r²SCAN predicts that V5Pd in P4/mmm, No. 123 (+0.8% (001) biaxial strain) has a volume per atom of 14 Å³ per atom.
SevenNet-0 (machine-learned potential) predicts that TiVIr6 in P-6m2 has a volume per atom of 14 Å³ per atom.
GGA-PBEsol predicts that TaFe6Ga in P4/mmm, No. 123 has a volume per atom of 12 Å³ per atom.
GGA-PBEsol gives Sr4Au4AsPBi2 in P3m1, No. 156 a volume per atom of 26 Å³ per atom.